Computed values

## PdAu in R-3m
DFT (PBE) results
D(E) averaged from about 0.4 eV below to about 0.4 eV above E$_F$: 0.681 states/eV per atom

## PtGa2 in I4/mmm, under -0.8% of biaxial strain in the (001) plane
DFT (r2SCAN) results
D(E) averaged from about 0.4 eV below to about 0.4 eV above E$_F$: 0.373 states/eV per atom

## trigonal Hf$_2$SSe$_2$Te in P3m1, neutral Te self-interstitial, 24-atom cell
RPBE results
remark: doubtful
D(E) averaged from about 0.4 eV below to about 0.4 eV above E$_F$: 0.117 states/eV per atom

## trigonal GeSi$_3$C$_3$Sn in P3m1, Al at the Ge position, 1 in 4
DFT (LDA) results
D(E) averaged from about 0.4 eV below to about 0.4 eV above E$_F$: 0.150 states/eV per atom

## rhombohedral MoNb$_3$O$_6$ in R3
DFT (PBEsol) results
D(E) averaged from about 0.4 eV below to about 0.4 eV above E$_F$: 0.583 states/eV per atom

## orthorhombic Sn$_3$WO$_8$ in Pmmm, Ga at the Sn position (site 1 of 3), 11.1% Ga
DFT (PBEsol) results
D(E) averaged from about 0.4 eV below to about 0.4 eV above E$_F$: 0.230 states/eV per atom

## ZrTiSi4 in Amm2, neutral Ti vacancy, 30-atom cell
DFT (PBEsol) results
D(E) averaged from about 0.4 eV below to about 0.4 eV above E$_F$: 0.265 states/eV per atom

## tetragonal Sc$_4$BaSi$_3$ in P4/mmm, Mn at the Sc position, 25% Mn
RPBE results
D(E) averaged from about 0.4 eV below to about 0.4 eV above E$_F$: 0.752 states/eV per atom
degree of spin polarisation around E$_F$: -12.94 %
net μ$_{spin}$ per cell: 3.208 μB
max. atomic spin moment m$_s$: 3.618 μB

## hexagonal close-packed Mg
PBE+D3 results
D(E) averaged from about 0.4 eV below to about 0.4 eV above E$_F$: 0.324 states/eV per atom

## gamma-Ta$_5$Si$_3$, neutral interstitial N atom, 32-atom cell
DFT (PBE) results
D(E) averaged from about 0.4 eV below to about 0.4 eV above E$_F$: 0.480 states/eV per atom

## orthorhombic Hf$_3$CN$_2$ in Immm
DFT (PBEsol) results
D(E) averaged from about 0.4 eV below to about 0.4 eV above E$_F$: 0.248 states/eV per atom
frequency of the highest optical mode at Γ in the computed cell: 621.6 1/cm
intraband plasma frequency ω$_p$ (isotropic average): 7.334 eV
orientationally averaged ρλ figure of merit: 8.999 10⁻¹⁶ Ω m²
mixing energy relative to HfN and HfC in the Fm$\bar{3}$m structure: -53.87 meV atom⁻¹

## trigonal Al$_5$InAs$_6$ in P$\bar{3}$m1
DFT (PBE) results
D(E) averaged from about 0.4 eV below to about 0.4 eV above E$_F$: 0.313 states/eV per atom

## HfNbC2 in R-3m, Ti substituting for Nb, 1 in 7
DFT (PBEsol) results
D(E) averaged from about 0.4 eV below to about 0.4 eV above E$_F$: 0.288 states/eV per atom

## Hf2Ta3NbN6 in P-6m2, neutral B interstitial, 48-atom cell
DFT (r2SCAN) results
D(E) averaged from about 0.4 eV below to about 0.4 eV above E$_F$: 0.271 states/eV per atom

## trigonal MoNbTi$_2$N$_4$ in P$\bar{3}$m1, neutral N-site vacancy (next to 3 Nb and 3 Ti), 32-atom cell
AM05 results
D(E) averaged from about 0.4 eV below to about 0.4 eV above E$_F$: 0.584 states/eV per atom

## orthorhombic NbTiZrN$_3$ in Imm2, neutral Zr on the Ti site, 30-atom cell
DFT (PBEsol) results
D(E) averaged from about 0.4 eV below to about 0.4 eV above E$_F$: 0.385 states/eV per atom

## AgBiO3 in R-3
DFT (r2SCAN) results
D(E) averaged from about 0.4 eV below to about 0.4 eV above E$_F$: 0.650 states/eV per atom

## monoclinic ThBaTe$_4$ in C2/m
DFT (PBEsol) results
D(E) averaged from about 0.4 eV below to about 0.4 eV above E$_F$: 0.174 states/eV per atom
Voigt–Reuss–Hill shear modulus: 21.27 GPa
VRH Young's modulus: 53.85 GPa
Poisson's ratio from the Hill-averaged bulk and shear moduli: 0.266
polycrystalline longitudinal elastic wave velocity v$_l$: 3.056 km s⁻¹
transverse sound velocity v$_t$ of the polycrystalline aggregate: 1.726 km s⁻¹

## trigonal PdTeSe in P3m1
PW91 results
D(E) averaged from about 0.4 eV below to about 0.4 eV above E$_F$: 0.425 states/eV per atom

## monoclinic SbGaSe$_2$Te in Cm
DFT (LDA) results
D(E) averaged from about 0.4 eV below to about 0.4 eV above E$_F$: 0.289 states/eV per atom

## NaAgSc2Te4 in P4/mmm
DFT (LDA) results
D(E) averaged from about 0.4 eV below to about 0.4 eV above E$_F$: 0.295 states/eV per atom

## tetragonal Nb$_5$Se$_4$ in I4/m
DFT (PBE) results
D(E) averaged from about 0.4 eV below to about 0.4 eV above E$_F$: 0.530 states/eV per atom

## L12 Ni$_3$Fe
DFT (PBE) results
D(E) averaged from about 0.4 eV below to about 0.4 eV above E$_F$: 0.877 states/eV per atom
degree of spin polarisation around E$_F$: -60.36 %
max. atomic spin moment m$_s$: 2.895 μB
intraband plasma frequency ω$_p$ (isotropic average): 5.871 eV
orientationally averaged ρλ figure of merit: 8.464 10⁻¹⁶ Ω m²
experimental value: ordered moment 2.97 μB (Cu3Au type, for Fe, ordered, neutron diffraction)

## tetragonal Pd$_8$PI in P$\bar{4}$, As at the P position, 1 in 4
DFT (r2SCAN) results
D(E) averaged from about 0.4 eV below to about 0.4 eV above E$_F$: 0.486 states/eV per atom